Computed values

PBE predicts that Hf2CN [C2] has a volume of 12.2 Å³ per atom. HSE06 gives Fe3TlTe3 [P6_3/m] a net spin moment of 1.11 μ_B/atom. HSE06@PBE gives a freestanding sheet of AlSe (uniaxial ε = +0.75% along the shortest lattice translation) an IP of 5.50 eV. r²SCAN+D3(BJ) gives ordered W0.5Mo0.5SSe [P-6m2] (biaxially strained by -0.5% in the (0001) plane) (remark: without LO-TO splitting) a top zone-centre optical mode of 466 cm⁻¹.